Computed values

[LAK on r²SCAN geometries] a-InGaZnO4 (low density, 5.53 g/cc), O vacancy holding one H (charge 0; as H on metal; the missing O was bonded to 3 In and 1 Zn; nearest metals In at 1.8 Å, Zn at 2.2 Å, In at 2.5 Å, In at 2.7 Å and In at 2.8 Å) (remark: not checked against measurements; a learned potential made the glass; it may ionize in a larger cell; this form is never the stable one in HSE06): standard deviation of the whole ESR pattern from In, Ga and H hyperfine splittings = 256.5 mT, standard deviation of the whole ESR pattern from In, Ga and H hyperfine splittings (without the nucleus that adds most) = 15.2 mT, participation ratio of the spin (as a share of a cell of about 170 atoms) = 0.045